DFT results

We ran r2SCAN on a Hf₅Pd₃(101̄2) slab (P6₃/mcm, #193) (remark: perhaps lowered by a distortion) and found that its E_surf is 1.7 J m-2.
We ran r2SCAN on a MnSb₂O₆(110) slab (P4₂/mnm, #136) and found that its E_surf is 0.8 J m-2.
When the (013) surface of Y2HfSnW2O12 (P2) is calculated with r2SCAN (remark: may be polar), the E_surf is 0.7 J m-2.
We ran r2SCAN+rVV10 on a BiSnNb₂S₄(0001) slab (P3̄m1, #164) and found that its E_surf is 0.2 J m-2.
We ran r2SCAN on the (001) surface of Sc4HfN5 (I4/mmm) and found that its E_surf is 1.5 J m-2.
When a Cu₈OsSi₃Se₁₂(011) slab (P1, #1) is calculated with r2SCAN (remark: may be polar), the E_surf is 0.4 J m-2.
We ran r2SCAN on a TlCu₂TaS₄(010) slab (Ama2, #40) and found that its E_surf is 0.1 J m-2.
When the (101) surface of ZrS (C2/m) is calculated with r2SCAN, the E_surf is 0.8 J m-2.
We ran r2SCAN on a BaIr₂B₂(001) slab (I4/mmm, #139) and found that its E_surf is 0.9 J m-2.
We ran r2SCAN on a MgZn₂Be₂Te₅(201) slab (P4̄m2, #115) and found that its E_surf is 0.4 J m-2.
We ran r2SCAN on a GdNi₄Al(041) slab (Cmmm, #65) and found that its E_surf is 1.9 J m-2.
When a Mn₁₃Si₂I₂₄(101̄0) slab (P3̄, #147) is calculated with r2SCAN+U+rVV10, the E_surf is 0.3 J m-2.
When a Ni₅CuB₆(131) slab (Amm2, #38) (no spin) is calculated with r2SCAN, the E_surf is 1.5 J m-2.
When a BaSi₄O₉(010) slab (Pbcm, #57) is calculated with r2SCAN, the E_surf is 0.5 J m-2.
When the (11-2) surface of Sr2YTaO6 (P21/c) is calculated with r2SCAN, the E_surf is 1.3 J m-2.
We ran r2SCAN+D4 on a chalcostibite CuSbS₂(013) slab (Pnma, #62) and found that its E_surf is 0.4 J m-2.
When the (111) surface of Sc5Se2S6 (P4332) is calculated with r2SCAN+rVV10, the E_surf is 0.7 J m-2.
When the (21-2) surface of Bi23IrO36 (P1) is calculated with r2SCAN, the E_surf is 0.4 J m-2.
When the (112) surface of Ca2CuO3 (Immm) is calculated with r2SCAN, the E_surf is 1.2 J m-2.
When a CaCu₂O₄(110) slab (I4₁/a, #88) is calculated with r2SCAN+U, the E_surf is 1.5 J m-2.
When a TaO(111) slab (Pm3̄m, #221) is calculated with r2SCAN, the E_surf is 2.4 J m-2.
We ran r2SCAN on a CaPd₂Ga₂(103) slab (P4/nmm, #129) and found that its E_surf is 1.0 J m-2.
We ran LDA on an Ac₂Pd₆Si(021) slab (Pmmn, #59) and found that its E_surf is 1.4 J m-2.
When a VMnP(013) slab (Pnma, #62) is calculated with r2SCAN, the E_surf is 1.9 J m-2.
When a KBaPdTaO₆(110) slab (F4̄3m, #216) is calculated with r2SCAN+rVV10, the E_surf is 1.6 J m-2.
When a Na₂Ba₃Ca₅B₆N₁₂(011̄2) slab (R3̄m, #166) is calculated with r2SCAN (remark: may be polar), the E_surf is 1.5 J m-2.
When a BeB₂ON₂(310) slab (Cmc2₁, #36) is calculated with r2SCAN, the E_surf is 1.2 J m-2.
When a B₅AsP₄(001) slab (I4̄m2, #119) is calculated with r2SCAN+rVV10 (remark: may be polar), the E_surf is 2.1 J m-2.
When the (0001) surface of Zr3Ti3Mo4Te3Se4S13 (P3) is calculated with r2SCAN, the E_surf is 0.0 J m-2.
When a Nd₂Ru₅B₄(021) slab (Fmmm, #69) is calculated with r2SCAN, the E_surf is 2.1 J m-2.
When a ZrVZn₄(110) slab (F4̄3m, #216) is calculated with r2SCAN, the E_surf is 1.7 J m-2.
When a Pd₇PtIn₂Al₂(001) slab (Pm, #6) is calculated with r2SCAN+rVV10, the E_surf is 1.7 J m-2.